Within r2SCAN+rVV10, monoclinic Cd2Zn2Hg2S3Se3 (space group Cm) (remark: doubtful: it includes the strain energy of another functional's geometry) is found to have a ΔH_mix relative to Cd2Hg4S3Se3 (Cm) and Cd2Zn4S3Se3 (Cm) of 12.22 meV atom⁻¹.